Calculated properties

Calculations on Cu on Li's site in ferroelectric LiNbO3 in R3c with DD-RSH-CAM (remark: less sure for a partly filled d or f shell; a charge may not be stable; this method missed its lab check) yield a transition level above valence band (+2/+1) of 1.77 eV, a transition level below conduction band (+2/+1) of 4.52 eV, a transition level above valence band (+1/0) of 4.89 eV, a transition level below conduction band (+1/0) of 1.40 eV, a transition level above valence band (0/-1) of 5.61 eV and a transition level below conduction band (0/-1) of 0.68 eV.

Calculations on interstitial C in monoclinic HfO2 in P21/c (net spin 0 μB at charge 0 and 1 μB at charge -1, in a metastable form at charge 0) with DFT-r2SCAN (remark: one charge is never the lowest (negative U); this method missed its lab check) yield a transition level above valence band (0/-1) of 2.94 eV and a transition level below conduction band (0/-1) of 1.65 eV.

With r²SCAN+rVV10 with HSE06 band edges, we obtain for the point defect B(i) in InP (remark: a lower state may be missing) a transition level above valence band (+3/+1) of 0.34 eV, a transition level below conduction band (+3/+1) of 1.08 eV, a transition level above valence band (+1/0) of 1.30 eV and a transition level below conduction band (+1/0) of 0.11 eV.

Calculations on C-for-S substitution in a freestanding 2H-phase WS2 monolayer with r²SCAN+rVV10+SOC (remark: such values missed their lab check) yield a transition level above valence band (0/-1) of 1.02 eV, a transition level below conduction band (0/-1) of 0.70 eV and a transition level relative to the vacuum level (0/-1) of -4.71 eV.

Calculations on the point defect As(i) in Si (net spin 1 μB at charge 0 and 0 μB at charge -1) with DD-r²SCAN yield a transition level above valence band (0/-1) of 0.76 eV and a transition level below conduction band (0/-1) of 0.39 eV.

With DFT-r2SCAN, we obtain for the point defect Mn(Ga) in GaN (net spin 3 μB at charge +1 and 4 μB at charge 0) (remark: this method missed its lab check) a transition level above valence band (+1/0) of 0.81 eV and a transition level below conduction band (+1/0) of 1.55 eV.

Calculations on the point defect Ru(i) in monoclinic O2Zr with r²SCAN with HSE06 band edges (remark: a lower state may be missing; less sure for a partly filled d or f shell; an unsure finite-size correction; the carriers may be the host's own; a charge may not be stable; the host's gap may be too narrow) yield a transition level above valence band (+5/+4) of 0.38 eV and a transition level below conduction band (+5/+4) of 4.83 eV.

With DFT-HSE06, we obtain for Ga_Sn defect in a free-standing 1T-SnS2 monolayer (remark: such values missed their lab check) a transition level above valence band (+1/-1) of 1.13 eV, a transition level below conduction band (+1/-1) of 1.39 eV and a transition level relative to the vacuum level (+1/-1) of -6.31 eV.

Calculations on the point defect Na(i) in O6Pb2TiZr in R3m, No. 160 with r²SCAN with HSE06 band edges + a polaron self-interaction correction (remark: a lower state may be missing; the host's gap is unsure) yield a transition level above valence band (+1/0) of 3.29 eV and a transition level below conduction band (+1/0) of 0.59 eV.

Calculations on the point defect O(i) in rutile F2Mg with G0W0@r²SCAN + r²SCAN relaxation energies (remark: a lower state may be missing; the host's gap may be too narrow; not converged with the cell's size; not checked against measurements) yield a transition level above valence band (+1/0) of 2.33 eV and a transition level above valence band (0/-1) of 6.52 eV.

With DFT-HSE06, we obtain for the point defect Nb(Al) in alpha-Al2O3 (in its lowest form at each charge) (remark: not checked against measurements) a transition level above valence band (+2/+1) of 3.57 eV, a pressure coefficient of the transition level's height above the valence band (+2/+1) of -1 meV/GPa and a pressure coefficient of the transition level's depth below the conduction band (+2/+1) of 53 meV/GPa.

With r²SCAN+rVV10+SOC, we obtain for Sn on Se's site in free-standing monolayer 1T-SnSe2 (remark: such values missed their lab check) a transition level above valence band (+1/0) of 0.54 eV, a transition level below conduction band (+1/0) of 0.54 eV and a transition level relative to the vacuum level (+1/0) of -5.76 eV.